| Crystal | Symmetry | Case | Functional | Remark | Result |
|---|---|---|---|---|---|
| monoclinic HfCl2Br2 | #13 | S-on-Br substitution (S_{Br}), on 1 of 12 sublattice sites | GGA-PBEsol | - | total magnetic moment per cell 1 μ_B; largest local magnetic moment (spin contribution) 0.836 μ_B |
| rhombohedral NaLa2FeO6 (sodium lanthanum iron oxide) | #148 | - | optB86b-vdW+U | - | largest local magnetic moment (spin contribution) 2.851 μ_B |
| tetragonal Cr-Ir-Rh compound CrIr2Rh | #119 | neutral Cr-on-Rh antisite defect (Cr_{Rh}), 32-atom supercell | r²SCAN | - | near-Fermi-level density of states (DOS, window half-width ≈ 0.4 eV) 0.926 states/eV per atom; spin polarisation near the Fermi level 17.19 %; largest local magnetic moment (spin contribution) 2.374 μ_B |
| Ca-Pd-Ag compound Ca6Pd5Ag | - | (010) slab, slab thickness ca. 15 Å, Miller indices {110} referred to the underlying cubic lattice | MS-PBEl | doubtful | near-Fermi-level density of states (DOS, window half-width ≈ 0.2 eV) 0.321 states/eV per atom |